Calculated properties

| Formula | Case | Theory | Remark | Result |
|---|---|---|---|---|
| 5-layer stack of BN in Ab Bc Ab Ba Cb stacking | sites lettered from the bottom, anions in capitals | DFT (LDA) | not checked against measurements | ⟨φ⟩_2 − ⟨φ⟩_1 (layer averages of the electrostatic potential at the atoms, numbered from the lowest layer) 157.3 mV; ⟨φ⟩_3 − ⟨φ⟩_2 (layer averages of the electrostatic potential at the atoms, numbered from the lowest layer) -139.5 mV; ⟨φ⟩_4 − ⟨φ⟩_3 (layer averages of the electrostatic potential at the atoms, numbered from the lowest layer) -7.1 mV; ⟨φ⟩_5 − ⟨φ⟩_4 (layer averages of the electrostatic potential at the atoms, numbered from the lowest layer) -161.1 mV |
| interfacial Ru in the Cu(111)/N-TaN(0001) coincidence interface (N-terminated TaN, WC structure type) | one solute atom per 0.66 nm², matched at 4:3 surface cells, rotated by 30°, TaN strained by -0.6% and -0.6% | RPBE | the same calculation in r2SCAN missed its lab check; an idealized interface, with no sites tried inside the TaN; the fracture surfaces are metastable | change in Griffith work of interfacial separation per solute atom (Rice-Wang, negative if embrittling), solute on the TaN fracture surface 0.30 eV |